Cu substituting for Mn in MnFe2NiB2 (Fmm2) (1 in 6) was studied in DFT (r2SCAN), where its mean density of states in a window of roughly ±0.4 eV centred on E_F equals 0.509 states/eV per atom, its spin polarisation in the vicinity of the Fermi level equals -15.93 %, its cell spin magnetic moment equals 40.63 μB and its highest spin magnetic moment among all atomic sites equals 2.636 μB.